{"compound": "Mg2SiGeO6", "space_group": "Cm", "method": "DFT-PBE", "energy relative to the composition-weighted average of MgGeO3 and MgSiO3 in their C2/m forms [meV atom⁻¹]": 11.99}